First-principles data

* Mg5 Se1 Zn1 (No. 123): SevenNet-l3i5 (machine-learned potential) lowest zone-center optical phonon frequency (negative if imaginary) 45.26 1/cm
* Mo5 Ta3 (No. 115): EAM (force field) lowest zone-center optical phonon frequency (negative if imaginary) 110.7 1/cm
* Al1 O3 Sr1 (No. 221), +4.5% shear strain between [110] and [001]: HSE06 lowest zone-center optical phonon frequency (negative if imaginary) 184.1 1/cm
* Au1 Pd2 Pt1 (No. 123): EAM (force field) lowest zone-center optical phonon frequency (negative if imaginary) 63.54 1/cm
* NaRbZnS2 (P3m1): BEEF-vdW lowest zone-center optical phonon frequency (negative if imaginary) 56.53 1/cm
* As4 Mg1 Pb2 Zn1 (No. 82): r2SCAN lowest zone-center optical phonon frequency (negative if imaginary) 48.81 1/cm
* LiMoOsGa (F-43m): PBEsol lowest zone-center optical phonon frequency (negative if imaginary) 182.8 1/cm
* Al2 As2 Cs2 S1 (No. 12), at 2 GPa: PBEsol lowest zone-center optical phonon frequency (negative if imaginary) 51.68 1/cm
* Ag1 Cl6 Ta1 (No. 148), +1.5% biaxial strain in the (0001) plane, other dimensions held: HSE06 lowest zone-center optical phonon frequency (negative if imaginary) 26.46 1/cm
* hexagonal GeO2, -3% biaxial strain in the (0001) plane: LDA lowest zone-center optical phonon frequency (negative if imaginary) 138.7 1/cm
* tetragonal KNbO3, -3% uniaxial strain along [001]: LDA (remark: doubtful) lowest zone-center optical phonon frequency (negative if imaginary) -192.2 1/cm
* Al1 O6 Sr2 V1 (No. 225): PET-MAD-S 1.6 (machine-learned potential) lowest zone-center optical phonon frequency (negative if imaginary) 143.9 1/cm
* Hg1 Te2 Zn1 (No. 26): r2SCAN lowest zone-center optical phonon frequency (negative if imaginary) 20.34 1/cm, average κ_L at 300 K 1.423 W/(m·K), mean phonon thermal conductivity κ_ph at 300 K, excluding phonon-isotope scattering 1.432 W/(m·K)
* Br2 Cl1 K3 (No. 164): r2SCAN lowest zone-center optical phonon frequency (negative if imaginary) 59.50 1/cm
* Pb2 Sn1 Te4 Zn1 (No. 166): LDA lowest zone-center optical phonon frequency (negative if imaginary) -31.41 1/cm
* H1 N1 Sr1 (No. 107): WC lowest zone-center optical phonon frequency (negative if imaginary) 220.3 1/cm
* In1 O6 Sc1 Zn3 (No. 160): PBEsol lowest zone-center optical phonon frequency (negative if imaginary) 59.15 1/cm
* Cd1 Pb1 Se4 Sn2 (No. 10), -0.8% biaxial strain in the (001) plane: LDA lowest zone-center optical phonon frequency (negative if imaginary) 38.25 1/cm
* Al3 Bi2 Ga1 P2 (No. 160), -0.75% biaxial strain in the (0001) plane: MACE-MPA-0 (machine-learned potential) lowest zone-center optical phonon frequency (negative if imaginary) 33.49 1/cm
* HfTiTe4 (P2/m): rVV10 lowest zone-center optical phonon frequency (negative if imaginary) 59.20 1/cm
* Al1 P1 (No. 136): PBEsol lowest zone-center optical phonon frequency (negative if imaginary) 42.60 1/cm
* Al2HfO5 (C2/c): PBEsol lowest zone-center optical phonon frequency (negative if imaginary) 97.82 1/cm, average ε_∞ 3.897, direction-averaged n(0) 1.974
* Pt1 V4 (No. 12): PBEsol lowest zone-center optical phonon frequency (negative if imaginary) 103.3 1/cm
* Hf1 Mg1 O6 Sc2 (No. 146): PBEsol lowest zone-center optical phonon frequency (negative if imaginary) 172.5 1/cm, average ε_∞ 4.429, direction-averaged n(0) 2.105, double refraction (n_e − n_o) -0.070